First-principles data

Within ωB97M-V without VV10//ωB97X-D3(BJ), gaseous RhCp(vtms) (name: (cyclopentadienyl)(vinyltrimethylsilane)rhodium) (remark: not checked against measurements) is found to have a mean static electronic polarizability of 25.7 Å³.

Within harmonic transition-state theory on r2SCAN+rVV10//rev-vdW-DF2, the reaction Ru(C2H5)Cp(CO)2* → RuCp(CO)2* + C2H5* on Ru(10-15) precovered with 8.9 CO per nm² (1.69 nm² surface supercell) (remark: the same calculation in rev-vdW-DF2 missed its lab check on clean surfaces' barriers; the barrier may be far too high, as the path may not begin at the reactant's lowest pose; any barrier to entering the layer is left out; may be too fast, as any rise to the separated fragments isn't counted) is found to have a log10 of the reaction probability per collision from the gas (300 °C, if the layer doesn't block it) of 0.0.

Within HSE06 on r2SCAN geometries, an O atom (bonded to 2 In and 2 Zn; 2.86 Å from the defect) at an O vacancy (charge 0; the missing O was bonded to 2 In and 2 Zn; nearest metals In at 1.4 Å, Zn at 1.7 Å, In at 2.6 Å, Zn at 2.7 Å and Zn at 3.0 Å) in a-InZnO (In:Zn = 1:1) (remark: such values missed their lab check; a learned potential made the glass; it may ionize in a larger cell) is found to have a quadrupole coupling C_Q of ¹⁷O of -1.92 MHz.

Within RPBE//r2SCAN+rVV10, the reaction Ga(C2H5)2* → GaH(C2H5)* + C2H4(g) (β-hydride elimination; the group's β H atom goes to the Ga atom that bore the alkyl) at the two atoms of one dimer (Ge-Ga(C2H5)2 and Ge-H) on otherwise hydrogen-terminated Ge(001) 2x1 surface (surface cell area 2.56 nm²) (remark: not checked against measurements) is found to have an activation barrier of 1.41 eV, a reverse barrier (from the adsorbed products) of 0.44 eV and an overall barrier (largest rise from any state to a later one, desorption included) of 1.41 eV.

Nb(cyclo[CCHCHCHCH]) adsorbed on Si-terminated NbSi2(10-12) precovered with 15.6 Si per nm² (1.53 nm² surface supercell) was studied in RPBE//rev-vdW-DF2 (remark: the same calculation in rev-vdW-DF2 missed its lab check on clean surfaces; the surface itself rearranges; the layer rearranges into a lower form than its reference; the layer has a lower arrangement that the search missed; the layer is metastable), where its formation energy (against Nb(s), CH4(g) and H2(g)) equals 5.05 eV.

Within r2SCAN+rVV10//rev-vdW-DF2, the surface reaction HCOOH(ads) → HCOO(ads) + H(ads) on Cp-covered Rh(211) (1.7 Cp nm⁻²) (1.78 nm² surface supercell) (remark: the same calculation in rev-vdW-DF2 missed its lab check on clean surfaces' barriers; the search may have missed a lower arrangement of the layer; the slab's lower magnetic state isn't used) is found to have an activation barrier from the adsorbed reactant of 0.28 eV and a reverse activation barrier from the separately adsorbed products of 1.36 eV.

Within HSE06 + transition-state theory with a kT/h prefactor, a Ge_2Si≡Ge• centre near the interface of SiO2 on relaxed Si0.25Ge0.75(001) (0.5 Å into the Si0.25Ge0.75 from interface 2, total charge +1, reaction: Ge-H → bare Ge + H in a nearby bond) (remark: one path at one site in one model; more than one step, with one saddle converged; a carrier stays in the bands, so the reacting atoms have another charge; this method missed its lab check) is found to have a log10 of the zero-point-corrected forward rate per second (at 125 °C) of -13.3, a log10 of the zero-point-corrected forward rate per second (at 400 °C) of -2.3, a log10 of the zero-point-corrected reverse rate per second (at 125 °C) of 4.8 and a log10 of the zero-point-corrected reverse rate per second (at 400 °C) of 8.3.

The etch step (*O)2SiF2 + HCl(g) + NH3(g) → (*O)SiClF2 + *OH + NH3(g) (HCl breaking the Si-O back bond, with NH3 as the proton's relay; once the site has reacted with 1 HF) on hydroxylated α-cristobalite SiO2(101) (4.9 OH/nm², single silanols) (1.63 nm² supercell) was studied in HSE06-D3(BJ)//r2SCAN+rVV10 with a CCSD(T) cluster correction (remark: r2SCAN+rVV10 missed its lab check on barriers; a higher saddle may lie on the way; the saddle covers only a later part of the step; the saddle covers only part of the step), where its reverse barrier (from the adsorbed products) equals 0.12 eV.

An O atom (bonded to 1 Ga and 2 Zn; to 2 Ga and 1 Zn without the defect; 2.36 Å from the defect) at interstitial H (charge -1; as a hydroxyl; nearest metals Ga at 2.5 Å, Zn at 2.6 Å, Zn at 2.8 Å, Zn at 2.8 Å and Ga at 3.1 Å) in a-GaZnO (Ga:Zn = 1:1) was studied in r2SCAN (remark: such values missed their lab check; a learned potential made the glass; metals trap two of the electrons; includes a lasting rearrangement of the glass), where its quadrupole coupling C_Q of ¹⁷O equals 4.71 MHz and its field-gradient asymmetry η equals 0.58.

The band of the N-C stretch of CH2 bonded to C and N (mixed with the rock of CH3 bonded to C; the 2nd highest in wavenumber of 4 such; one mode per cell) at the reacting site after the step Hf(NEtMe)4 → Hf(NEtMe)3* + NEtMe* on bare β-Si3N4(0001) (1.5 nm² cell) was studied in rev-vdW-DF2 (remark: not checked against measurements; the product may have lower forms), where its infrared intensity (per cell, field normal to the surface) equals 0.6 km/mol.

The bound Cl–vacancy pair, with the vacancy on the Nb site, in NbN in P-6m2 (Cl adjacent to 6 N and 8 Nb, including the cost of creating the vacancy, HCl as Cl source with H2 as by-product, elemental reservoir for the removed Nb) was studied in PBEsol on rescaled r2SCAN geometries (remark: not checked against measurements), where its solution energy (without zero-point energy) equals 7.37 eV and its solution energy (with zero-point energy from r2SCAN) equals 7.37 eV.

Within HSE06, the Ti(Hf)-H(i) complex in ferroelectric orthorhombic HfO2 (+2 charge state, S = 1/2, symmetry close to C1) (remark: the electron may be partly the host's own) is found to have a net spin on all the H atoms of 0.00 electrons, a net spin on all the Hf atoms of -0.02 electrons, a net spin on all the O atoms of 1.06 electrons and a net spin on all the Ti atoms of -0.04 electrons.

Within HSE06, a Si vacancy near the interface of Al2O3 on Si(001) (4.6 Å into the Si from interface 1, the upper (001) face of Si against Al2O3, at a site bonded to 4 Si) (remark: one site in one model; this method missed its lab check) is found to have an isotropic Si-29 hyperfine coupling of the atom with the most spin (charge state +1) of -262.3 MHz.

An O atom (bonded to 3 In; to 4 In without the defect; 2.38 Å from the defect) at an O vacancy (charge +2; the missing O was bonded to 4 In; nearest metals In at 2.1 Å, In at 2.4 Å, In at 2.6 Å, In at 3.1 Å and In at 3.1 Å) in a-InZnO (In:Zn = 5:1) was studied in HSE06 on r2SCAN geometries (remark: such values missed their lab check; a learned potential made the glass), where its quadrupole coupling C_Q of ¹⁷O equals 5.92 MHz.

Within PBEsol on r2SCAN geometries, Sb on Al's site in Ni2Al3 in P-3m1 (the lowest of the inequivalent sites, rich limits set by the pure elements or spontaneous vacancies, ignoring other compounds) (remark: not checked against measurements) is found to have a solution energy (Ni-rich, Sb from bulk Sb) of -0.32 eV and a solution energy (Al-rich, Sb from bulk Sb) of 0.72 eV.

Within r2SCAN, an O atom (bonded to 4 In; 2.87 Å from the defect) at an O vacancy holding two H (charge +2; as one H on metal and a hydroxyl; the missing O was bonded to 1 In and 2 Zn; nearest metals Zn at 1.7 Å, In at 2.1 Å, Zn at 2.5 Å, In at 3.4 Å and In at 3.5 Å) in a-InZnO (In:Zn = 2:1) (remark: not checked against measurements; a learned potential made the glass; without the cell's charged background, about 0.2 eV higher per unit of positive charge; with the core hole its sign may differ) is found to have an initial-state O 1s binding-energy shift (relative to its element's mean in the defect-free film) of 0.44 eV and an initial-state O 1s binding-energy shift (relative to the same atom without the defect) of 0.21 eV.

An O atom (bonded to 2 Ga and 2 Zn; to 2 Ga and 1 Zn without the defect; 2.80 Å from the defect) at an O vacancy (charge 0; the missing O was bonded to 2 Ga and 1 Zn; nearest metals Ga at 1.0 Å, Ga at 2.0 Å, Zn at 2.4 Å, Zn at 3.1 Å and Zn at 3.6 Å) in amorphous indium gallium zinc oxide with an atomic ratio of In:Ga:Zn = 1:3:6 was studied in HSE06 on r2SCAN geometries (remark: such values missed their lab check; a learned potential made the glass), where its quadrupole coupling C_Q of ¹⁷O equals -4.03 MHz.

a 4-atom Nb cluster on a free monolayer of MoS2, with one top S in 16 missing (lowest form found, unreacted with the surface) was studied in PBEsol (remark: the same calculation in r2SCAN+rVV10 missed its lab check; rests on an intact structure that is metastable against reacting with the surface; the flat form isn't level), where its energy per atom relative to the bulk metal equals 1.82 eV.

Within HSE06 on r2SCAN geometries, an In atom (bonded to 5 O; to 6 O without the defect; 2.28 Å from the defect) at an O vacancy (charge 0; the missing O was bonded to 4 In; nearest metals In at 1.8 Å, In at 2.1 Å, In at 2.3 Å, In at 2.7 Å and Ga at 3.7 Å) in a-InGaO (In:Ga = 2:1) (remark: such values missed their lab check, which had only other elements; a learned potential made the glass) is found to have a quadrupole coupling C_Q of ¹¹⁵In of 193 MHz.

Within PBEsol, polar orthorhombic (Pca21) HfO2 with Mg on 3.12% of the cation sites and Ta on 6.25% of the cation sites (σ = 0, Hf29Ta2MgO64 SQS (one configuration), homogeneous P reversal through P4_2/nmc) (remark: not checked against measurements) is found to have a switching barrier of 75.2 meV per formula unit, an energy of the reversed state relative to the start, with the dopants left in place of -1.5 meV per formula unit and a spontaneous polarization (half the charge switched along c) of 54.3 μC/cm².

NiCp(NO) adsorbed on Ni/Si-terminated NiSi(111) precovered with 5.2 Cl per nm² (1.16 nm² surface supercell) was studied in rev-vdW-DF2 (remark: the layer rearranges into a higher form than its reference, and a lower one may exist; the search may have missed a lower arrangement of the layer), where its Ni-N bond length within the adsorbate equals 1.95 Å and its N-O bond length within the adsorbate equals 1.45 Å.

Within ωB97M-V//ωB97X-D3(BJ), the gas-phase proton-transfer reaction SiH2FN(CH3)2 + HF → SiHF2N(CH3)2 + H2 (remark: this method missed its lab check on activation energies) is found to have an activation enthalpy at 298 K (from separated reactants, singlet path) of 96.1 kJ/mol.

Within RPBE on r2SCAN geometries, vacancy-mediated migration of Sn in Ti2AlC in P63/mmc (substitutional on the Al site, paired with V_Al) (remark: not checked against measurements) is found to have a solute-vacancy binding energy (positive if they attract) of 0.13 eV.

Within r2SCAN, an unsupported nanowire of diameter 0.58 nm with its axis along [001], made of HfSi2 in Cmcm (6 atoms/cell, cell formula Hf2Si4, 300 K, I ∥ wire axis) (remark: not checked against measurements; its moments are unsure; another spin state competes) is found to have a ballistic conductance of 2.02 G₀, a ballistic conductance per cross-sectional area of 0.588 ×10¹⁵ S/m², a ratio to the bulk's ballistic conductance per area of 1.41 and a ratio to the bulk's conductivity (at the same constant relaxation time) of 1.31.